Simulation summary

* InPtRhMn (No. 216): DFT-r2SCAN theoretical bandgap 0.00 eV
* Co2V3Zr (No. 42): DFT-HSE06 theoretical bandgap 0.00 eV
* HgZnSe2 (No. 65): DFT-HSE06 theoretical bandgap 1.02 eV
* La2InS4Cl (C2/m): DFT-r2SCAN theoretical bandgap 1.57 eV
* CaZnSi (P63/mmc): DFT-HSE06 theoretical bandgap 0.00 eV
* arsenic triselenide (No. 12), ε_[100] = -1.5%, uniaxial: HISS theoretical bandgap 1.20 eV; vs lab value: unstrained As2Se3 (phase not stated): optical gap = 1.78 eV (single crystal, 298 K, photon energy where absorption coefficient is 100 cm-1)
* Nb2NaLiO6 (No. 25): DFT-PBEsol theoretical bandgap 1.78 eV
* AlZnNi3Ca (No. 10): OFR2 theoretical bandgap 0.00 eV